DFT results

With PBEsol, we obtain for As4CdGa4Se (R3m) (remark: doubtful: the gap is so narrow that the bands may be inverted) a harmonic mean of the directional hole effective masses of 0.052 mₑ. Calculations on GeMgRb2S4 (I-42m) with TASK yield a harmonic mean of the directional hole effective masses of 0.977 mₑ.